DFT results

* AlInS3 in C2/m, #12: DFT (LDA) mean electron mass 0.53 m_e
* Sn3Zr2S7Se3 in P3m1, #156: r2SCAN+D3(BJ) mean electron mass 0.57 m_e
* Ca2LiNTe in P4/mmm, #123: HLE16 mean electron mass 0.46 m_e
* MgK2GeS4 in I-42m, #121: DFT (LDA) mean electron mass 0.68 m_e
* SrCaGe in F-43m, #216: DFT-r2SCAN mean electron mass 0.52 m_e
* SnCa2Se3 in P-3m1, #164: DFT-HSE06 mean electron mass 0.25 m_e
* CaSrBa2C4O12 in Pm, #6: DFT-PBEsol (remark: doubtful) mean electron mass 1.59 m_e
* ZrInCuSe3 in P21/m, #11: DFT-r2SCAN mean electron mass 0.78 m_e